Calculated properties

Crystal & Space group & Theory & Volume [Å³ per atom] \\
\hline
cubic NbOs & Pm-3m & DFT-PBE & 16.2 \\